Calculated properties

LDA gives InGaSbAs (11-20) (No. 156) (6.4 Å thick) an electron affinity (EA) of 4.68 eV.
r²SCAN+rVV10 predicts that substitutional Bi on the Te site (site 4 of 5) in Zr$_3$STe$_5$ (No. 156) (1 of 20 replaced) (remark: doubtful: it includes the strain energy of another functional's geometry) has a substitution energy E$_{sub}$ of 1.72 eV.
vdW-DF-cx gives substitutional Al on the Si site (site 1 of 3) in Ge$_4$Si$_3$C (No. 160) (1 of 12 replaced) a density of states N(E) averaged over approximately E$_F$ ± 0.4 eV of 0.114 states/eV per atom.
r²SCAN predicts that Sb substituting for S (next to 2 Cd and 2 Hg) in Cd3HgS2Se2 (Pmm2) (1 in 8) has a length of lattice vector a of 4.300 Å, a b lattice parameter of 4.244 Å, a lattice parameter c of 12.20 Å, a mean dopant–neighbour distance over the 4 closest atoms of 2.732 Å and a relative change in mean atomic volume of 1.892 %.
HSE06 predicts that Ca2ZnWO6 (P21/c) has a computed VBM–CBM gap of 4.43 eV.
PET-OMAD-S+D3(BJ) (machine-learned potential) predicts that InAl$_4$P$_5$ (No. 160) (remark: without LO-TO splitting) has a highest phonon wavenumber at q = 0 (without LO–TO splitting) of 475 1/cm.
SevenNet-0 (machine-learned potential) predicts that LaY (No. 156) has a lowest q = 0 optical phonon frequency ν$_{opt}$ (minus sign if imaginary) of 26.18 1/cm.
r²SCAN gives SnSi$_4$Ge$_5$ (No. 8) (remark: doubtful: it includes the strain energy of another functional's geometry) a ΔE$_f$ of 0.05 eV atom⁻¹.
GGA-PBE gives Zn$_4$Hg$_4$S$_4$TeSe$_3$ (No. 156) a crystal density of 6.226 g cm⁻³, a mean nearest-neighbour (NN) spacing of 2.461 Å, a length of lattice vector a of 8.365 Å, a lattice parameter c of 6.851 Å, an average distance between Se and its 4 nearest neighbours of 2.562 Å and an average distance between Te and its 4 nearest neighbours of 2.694 Å.
GGA-PBEsol predicts that CoNi2Sn2S2 (C2/m) has a magnetic moment of 0.13 μB/atom.
GGA-PBEsol gives S substituting for Cl in Na2HCl (R-3m) (under -0.8% of biaxial strain in the (0001) plane ({111} on the underlying cubic axes), 1 in 7) a substitution energy E$_{sub}$ of 3.41 eV.
optB86b-vdW gives NaLiPt$_4$ (No. 216) (remark: doubtful) a density of states N(E) averaged over approximately E$_F$ ± 0.4 eV of 0.409 states/eV per atom.
LDA predicts that the (110) face of blue gold (AuIn$_2$) (4.6 Å thick) (remark: doubtful) has an electron work function of 4.28 eV.
GGA-PBEsol gives substitutional Pb on the K site in potassium metatantalate (No. 221) (doped with 25% lead) (remark: doubtful) a net magnetic moment of the simulation cell (spin only) of 0.251 μB and a largest on-site spin moment of 0.026 μB.
LDA gives a neutral Ti vacancy in 1T-titanium disulphide (+1.5% biaxial strain in the (0001) plane, 27-atom supercell) (remark: doubtful: the cell, or its vacuum, may be too small for this result) a density of states N(E) averaged over approximately E$_F$ ± 0.4 eV of 0.284 states/eV per atom.
PET-OMat-S (machine-learned potential) gives the (010) surface of InAlB2Sb4 (Cm) (4.0 Å film) a surface energy per unit area of 0.31 J/m^2.